Simulation summary

Within r2SCAN meta-GGA, Ti2Ag (I4/mmm, #139) (uniaxial strain ∥ [100]: +2%) is found to have a calculated electronic band gap of 0.0 eV. Within HSE06 hybrid DFT, BaTaP2 (R-3m) is found to have a calculated electronic band gap of 0.0 eV. LaNiZnAl (R3m) was studied in r2SCAN+rVV10, where its E_form equals -0.4 eV atom⁻¹. Within r2SCAN meta-GGA, CsRb3S2 (P-4m2, #115) (in the unit cell of CsRb3Se2) is found to have an average nearest-neighbor distance of 3.523 Å and a ⟨d⟩ from the S site to its 8 NNs of 3.534 Å. YScInN3 (P3m1) (-2% biaxial strain in the (0001) plane) was studied in GGA-PBEsol, where its E(ε) − E(0) equals 13.87 meV/atom and its mean in-plane normal stress in the tension-positive convention equals -8.840 GPa. La3Ni2Au2 (C2/m, #12) was studied in rev-vdW-DF2, where its density of states within about 0.4 eV of the Fermi energy equals 0.747 states/eV per atom. Within PET-OMAD-S (machine-learned potential), hafnium mononitride (P63/mmc, #194) is found to have an E_form of -1.9 eV atom⁻¹. Measurements on HfN (Fm-3m) find a formation enthalpy of -369.3 kJ/mol, or -1.914 eV/atom (298 K). Within GGA-PBEsol, Mg2Cd2Te3S (Pm, #6) is found to have an effective mass of electrons of 0.13 m_e. MgBeZn2Te4 (P3m1, #156) was studied in GGA-PBEsol, where its mean atomic volume equals 28 Å^3/atom. HfZrC2 (Pmmn, #59) was studied in WC, where its density of states within about 0.2 eV of the Fermi energy equals 0.146 states/eV per atom. Ba2SnF6 (Immm) was studied in PBE0, where its calculated electronic band gap equals 5.9 eV. BaRaSr4S6 (C2/m, #12) was studied in OFR2, where its calculated electronic band gap equals 2.4 eV. Within r2SCAN+D3(BJ), CdI2-type silicon(IV) sulfide (P-3m1, #164) (under 4.5 GPa) is found to have a lowest optical phonon frequency at Γ (imaginary shown as negative) of 258.9 cm^-1, an isotropic average of the lattice thermal conductivity tensor at 300 K of 34.70 W/m·K, a phonon thermal conductivity perpendicular to the c-axis at 300 K of 46.98 W/m·K, a lattice thermal conductivity in the c direction at 300 K of 10.14 W/m·K and a Tr(κ_L)/3 at 300 K with zero isotopic mass variance of 35.48 W/m·K. Within HSE06 hybrid DFT, Ti2GaC (R3m, #160) is found to have an E_form of -0.9 eV atom⁻¹. Zn3Ga2Se6 (R3, #146) (uniaxial strain ∥ [0001]: +2%) was studied in r2SCAN meta-GGA, where its average lateral strain equals -0.388 %. Within HSE06 hybrid DFT, Sr5MgS6 (C2/m) (+2.4% uniaxial strain along [010]) is found to have a lowest optical phonon frequency at Γ (imaginary shown as negative) of 59.33 cm^-1.